At the HSE level, Ti4AgAl5 in P4/mmm shows a density of states N(E) averaged over approximately E_F ± 0.2 eV of 0.481 states/eV per atom.